ScBi2TiO6 [R3]; SevenNet-l3i5 (machine-learned potential); lowest ω_opt(Γ) (< 0 if imaginary) 56.77 cm-1
CoAgSi2 [Pmn2_1]; MACE-MPA-0 (machine-learned potential); lowest ω_opt(Γ) (< 0 if imaginary) 55.23 cm-1
Co4NiAl5 [P4/m]; SevenNet-0 (machine-learned potential); lowest ω_opt(Γ) (< 0 if imaginary) 133.3 cm-1
CuAlTe2 [P3m1], under an applied pressure of 4 GPa; PBEsol; lowest ω_opt(Γ) (< 0 if imaginary) 21.85 cm-1
ZrCl4 [P2/c], under biaxial strain of +1.2% in the (010) plane; PBE+D3(BJ); lowest ω_opt(Γ) (< 0 if imaginary) 39.71 cm-1; one-third of the trace of the high-frequency dielectric tensor 3.322; zero-frequency electronic refractive index (directional average) 1.823
ReSSe [P-3m1]; PBE+D3(BJ); lowest ω_opt(Γ) (< 0 if imaginary) 24.66 cm-1
gray As [R-3m]; PBEsol; lowest ω_opt(Γ) (< 0 if imaginary) 164.3 cm-1
TiSiO4 [P2]; MACE-MPA-0 (machine-learned potential); lowest ω_opt(Γ) (< 0 if imaginary) -62.84 cm-1